Calculated properties

At the r2SCAN meta-GGA level, Ge substituting for Al in SrAl2Te4 (space group Cccm) (1 in 8) shows a ΔE_sub of 1.80 eV.

At the DD-RSH-CAM level, Al replacing Zn in Cs2ZnP2Se6 (space group P-1, no. 2) (1 in 4) (remark: doubtful) shows a calculated largest Eg near the Fermi energy of 1.763 eV.

According to r²SCAN+D3(BJ), BiTeSe4 (space group P-1, no. 2) has a formation enthalpy of -0.09 eV per atom.

At the MS1 level, LaOs2GaCuC (space group P4mm) shows a density of electronic states g(E) within roughly 0.4 eV on either side of the Fermi level of 0.444 states/eV per atom.

According to r2SCAN meta-GGA, Si substituting for As in BaSbAs (space group P3m1) (1 in 9) has an a of 4.844 angstrom, a c of 4.833 angstrom, a ⟨dNN⟩ (dopant site, 3-fold coordination) of 2.683 angstrom and a relative change in volume per atom of -0.256 %.

According to HSE06 hybrid DFT, the (11-20) surface of Hg2Zn3Se2Te3 (space group R3m) (4.3 Å film) has an average distance from each atom to its closest neighbor of 2.513 angstrom, a geometric slab thickness excluding atomic radii of 2.647 angstrom and a closest atom–atom distance of 2.408 angstrom.

At the r2SCAN meta-GGA level, a (001)-oriented surface of intermetallic LuNiAl2 (space group Cmcm, no. 63) (16.9 Å film) shows an average distance from each atom to its closest neighbor of 2.495 angstrom, a geometric slab thickness excluding atomic radii of 16.05 angstrom and a closest atom–atom distance of 2.387 angstrom.

At the OFR2 level, the niobium rhodium cobalt antimonide Nb8RhCo2Sb4 (space group I-42m, no. 121) shows a density of electronic states g(E) within roughly 0.4 eV on either side of the Fermi level of 0.782 states/eV per atom.

At the N12-SX level, a sheet of tantalum chromium oxide Ta2Cr2O11 (space group R-3m, no. 166) (1 layer) shows an electron affinity χ of 6.18 eV.

At the r2SCAN meta-GGA level, Ge replacing Sb (site 1 of 2) in In6NPSb4 (space group Pmm2, no. 25) (1 in 8) shows an a of 4.255 angstrom, a b of 13.17 angstrom, a c of 6.181 angstrom, a ⟨dNN⟩ (dopant site, 4-fold coordination) of 2.633 angstrom and a relative change in volume per atom of -2.048 %.

At the MS-B86bl level, intermetallic Ba8Ca (space group I4/mmm, no. 139) (remark: doubtful: it includes the strain energy of another functional's geometry) shows a formation enthalpy of 0.03 eV per atom.

According to SG4, a neutral Pd vacancy (site 2 of 3) in Pd5In6 (space group C2/m) (33-atom cell) has a density of electronic states g(E) within roughly 0.4 eV on either side of the Fermi level of 0.357 states/eV per atom.

According to HSE06 hybrid DFT, a (110)-oriented surface of hafnium telluride Hf5Te4 (space group I4/m, no. 87) (15.0 Å film) has a work function of 3.46 eV.

In experiments on Al0.2Ga0.8Sb (alloy, F-43m), the band gap is 0.94 eV (300 K, cast ingot, p-type 8.6e17 to 2.8e18 cm-3, optical). At the r2SCAN meta-GGA level, Ga4AlSb5 (space group I-4m2) shows a calculated minimum direct band gap of 0.632 eV.

According to mBEEF, a (110)-oriented surface of intermetallic NbRhAu (space group I4mm, no. 107) (11.9 Å film) has a density of electronic states g(E) within roughly 0.2 eV on either side of the Fermi level of 0.603 states/eV per atom.

At the DFT-LDA level, the silver scandium aluminum oxide Ag3Sc2AlO6 (space group C2/m, no. 12) shows a formation enthalpy of -2.56 eV per atom.